1. ordered Ta$_{0.5}$Nb$_{0.5}$Ge$_2$ [C2/m, monoclinic]: r2SCAN meta-GGA Ta 5d electron count per atom (filled states) 4.2, centroid of the occupied Ta 5d PDOS (E$_F$ = 0) -2.21 eV, Nb 4d electron count per atom (filled states) 4.4, centroid of the occupied Nb 4d PDOS (E$_F$ = 0) -2.12 eV, Ge 4s electron count per atom (filled states) 1.3, centroid of the occupied Ge 4s PDOS (E$_F$ = 0) -8.25 eV
2. CoGa$_3$La$_3$Sn$_2$ [P$\bar{6}$2m, hexagonal]: r2SCAN meta-GGA La 5d electron count per atom (filled states) 2.2, centroid of the occupied La 5d PDOS (E$_F$ = 0) -2.12 eV, La 4f electron count per atom (filled states) 0.2, centroid of the occupied La 4f PDOS (E$_F$ = 0) -1.44 eV, Co 3d electron count per atom (filled states) 7.8, centroid of the occupied Co 3d PDOS (E$_F$ = 0) -1.61 eV
3. Br$_3$ClCuFe [P1, triclinic]: r2SCAN+U+rVV10 Cu 3d electron count per atom (filled states) 9.7, copper 3d band centre (filled states only, valence band top at zero) -0.79 eV, Fe 3d electron count per atom (filled states) 6.0, iron 3d band centre (filled states only, valence band top at zero) -6.19 eV, Br 4p electron count per atom (filled states) 5.5, bromine 4p band centre (filled states only, valence band top at zero) -2.87 eV
4. Ag$_2$Ba$_3$Pt$_7$ [R$\bar{3}$m, rhombohedral]: r2SCAN meta-GGA Ba 5p electron count per atom (filled states) 6.0, centroid of the occupied Ba 5p PDOS (E$_F$ = 0) -13.39 eV, Pt 5d electron count per atom (filled states) 9.2, centroid of the occupied Pt 5d PDOS (E$_F$ = 0) -2.80 eV, Ag 4d electron count per atom (filled states) 9.8, centroid of the occupied Ag 4d PDOS (E$_F$ = 0) -4.86 eV